Simulation summary

At the HSE06 level, a (100)-oriented film of AlGa2MgCa (approx. thickness 11 Å, Sn instead of the outermost Al) shows a work function of 3.99 eV.

At the WC level, the (100) GaAu2CaGe surface in P4/nmm, tetragonal (6.4 Å thick) shows a work function of 3.99 eV.

According to HSE12, v(Te)^0 (site 1 of 3) in a sheet of Mo2SeTe3 (supercell size: 36 atoms) (remark: doubtful) has a work function of 4.43 eV.

At the TASK level, the (110) β-PtO2 surface in Pnnm, orthorhombic (9.5 Å thick) shows a work function of 6.87 eV.

At the r2SCAN+SOC level, the (10-11) PtRh surface in R-3m, rhombohedral (9.4 Å thick) shows a work function of 5.37 eV.

According to r2SCAN, the (010) FeN2 surface in Pnnm, orthorhombic (6.8 Å thick) has a work function of 4.03 eV.

According to PBEsol, the (10-10) surface of NbV5 in P-3m1 (7.4 Å film) has a work function of 3.99 eV.

At the r2SCAN level, the (101) surface of CaNi4Sn2 in I4/mcm (10.9 Å film) shows a work function of 3.96 eV.

According to TM, a (10-10)-oriented film of PbZnYb (approx. thickness 8 Å, Cd instead of the outermost Zn) has a work function of 4.24 eV.

According to r2SCAN+rVV10, the (11-20) surface of SrNiSi2 in R3m (3.9 Å film) has a work function of 3.49 eV.

At the HSE06 level, the (11-20) CuCoRhIr surface in P3m1, trigonal (5.3 Å thick) (remark: doubtful) shows a work function of 4.64 eV.

According to r2SCAN, the (100) Cu5AgNi surface in I4mm, tetragonal (5.3 Å thick) has a work function of 4.39 eV.